GeNTe [C2/m] | r2SCAN with spin–orbit coupling | valence spin splitting 0.00 meV | valence spin splitting coefficient α 0.00 eV Å | conduction spin splitting 0.00 meV | conduction spin splitting coefficient α 0.00 eV Å
La7Ni2Te2 [Imm2] | DFT-r2SCAN | net magnetic moment 0.00 μB/atom
Ti₂Rh₉Sn [P4/mmm] | DFT-r2SCAN | electrons per atom (filled shells, Sn 5p) 2.5 | band centre from the Fermi level (filled shells, Sn 5p) -4.39 eV
Cu₃(TeO₃)₂F₂ [C2/m] | r2SCAN+rVV10 | energy above hull 88 meV/atom | cohesive energy 3.92 eV/atom | density 5.16 g/cm³ | formation energy with spin-orbit coupling -1.118 eV/atom